| crystal | space group | case | theory | remark | result |
|---|---|---|---|---|---|
| YScGaSbO7 | Ima2 | wavelength: 248, thickness: 2000, diameter: 50, bias: 3, gap: HSE06, bands: semilocal | a photodiode's simulation (drift-diffusion, with HSE06's gap and AMSET on r2SCAN's bands) | - | photodiode bandwidth 1.51 GHz; quantum efficiency at 248 nm 61 %; bandwidth-efficiency product 0.92 GHz; saturation current density 738.9 A/cm² |
| cubic La$_2$Sn$_2$O$_7$ | Fd$\bar{3}$m, cubic | wavelength: 193, thickness: 2000, diameter: 50, bias: 3, gap: HSE06, bands: semilocal | a photodiode's simulation (drift-diffusion, with HSE06's gap and AMSET on r2SCAN's bands) | - | photodiode bandwidth 5.37 GHz; quantum efficiency at 193 nm 100 %; bandwidth-efficiency product 5.37 GHz; saturation current density 551.3 A/cm² |
| La3In5O12 | Ia-3d | wavelength: 213, thickness: 1200, diameter: 40, bias: 3, gap: HSE06, bands: semilocal | a photodiode's simulation (drift-diffusion, with HSE06's gap and AMSET on r2SCAN's bands) | - | photodiode bandwidth 11.73 GHz; quantum efficiency at 213 nm 100 %; bandwidth-efficiency product 11.73 GHz; saturation current density 1635.0 A/cm² |
| rhombohedral Tl$_6$PbBr$_8$ | R$\bar{3}$, rhombohedral | - | a photodiode's simulation (drift-diffusion, with HSE06's gap and AMSET on r2SCAN's bands) | - | photodiode bandwidth 0.29 GHz; bandwidth-efficiency product 0.29 GHz; saturation current density 44.7 A/cm²; quantum efficiency at 266 nm 100 % |
| InTe | R3m | wavelength: 940, thickness: 600, diameter: 5, bias: 1.2, gap: HSE06, bands: hse06 | a photodiode's simulation (drift-diffusion, with HSE06's gap and carriers and r2SCAN+rVV10's spectrum) | - | photodiode bandwidth 43.31 GHz; quantum efficiency at 940 nm 49 %; bandwidth-efficiency product 21.06 GHz; saturation current density 13106.6 A/cm² |
| hexagonal BaCeN$_2$ | P6$_3$/mmc, hexagonal | - | a photodiode's simulation (drift-diffusion, with HSE06's gap and carriers and r2SCAN's spectrum) | for evenly absorbed light, since the calculation absorbs none | photodiode bandwidth 3.87 GHz; saturation current density 2636.1 A/cm² |
| BiAl₂Se₄ | P4/nnc | - | a photodiode's simulation (drift-diffusion, with HSE06's gap and AMSET on r2SCAN's bands) | - | photodiode bandwidth 0.31 GHz; bandwidth-efficiency product 0.31 GHz; saturation current density 27.6 A/cm²; quantum efficiency at 355 nm 100 % |
| trigonal Ba$_2$Mg$_4$BiSb$_3$ | P$\bar{3}$m1, trigonal | wavelength: 580, thickness: 500, diameter: 5, bias: 0, gap: HSE06, bands: semilocal | a photodiode's simulation (drift-diffusion, with HSE06's gap and AMSET on r2SCAN's bands) | - | photodiode bandwidth 8.19 GHz; quantum efficiency at 580 nm 100 %; bandwidth-efficiency product 8.19 GHz; saturation current density 624.3 A/cm² |